Calculations on the Mg(Ga)–As(N) complex in wurtzite gallium(III) nitride [P6₃mc, hexagonal] (charge 0, spin 1/2, about C3v symmetry, nucleus: Ga with 4 N at 1.93 to 2.00 Å, 4.88 Å from the atom with the most spin, mean of 3 alike) with HSE06 hybrid DFT yield an e²qQ/h for ⁶⁹Ga of 11.8 MHz, an asymmetry of the EFG tensor of 0.54, a Voronoi atomic spin population ρ of 0.004 electrons, an atomic p spin population ρ_p (PAW sphere) of 0.003 electrons and a N_d↑ − N_d↓ in the atom's PAW sphere of 0.002 electrons.

Calculations on the Be(Ga)–Al(Ga) complex in β-gallium(III) oxide (charge +1, spin 1, on the Ga site with 4 O at a mean 1.84 Å and the Ga site with 6 O at a mean 2.00 Å, about C1 symmetry, nucleus: Ga with 6 O at 1.92 to 2.16 Å, 2.16 Å from the atom with the most spin) with DD-PBE0 on HSE06 geometries yield an e²qQ/h for ⁶⁹Ga of 26.8 MHz and a Voronoi atomic spin population ρ of -0.007 electrons.